Calculated properties

With HSE06 ΔSCF on r²SCAN geometries, we obtain for a Zn atom (neighbours O at 1.91, 2.01 and 2.03 Å; H at 1.67 Å; nearest metal Zn at 2.98 Å; 1.67 Å from the defect) at interstitial H (charge -1; as H on metal; nearest metals Zn at 1.7 Å, Zn at 1.7 Å, Zn at 2.6 Å, Zn at 2.8 Å and Zn at 3.3 Å) in InGaZnO₄ (amorphous) (remark: not checked against measurements; a learned potential made the glass; usually not the lowest form at this charge; includes a lasting rearrangement of the glass; without the cell's charged background, about 0.2 eV higher per unit of positive charge) a core-electron binding energy shift ΔCEBE of Zn 2p from the Zn mean in the defect-free film of -0.05 eV.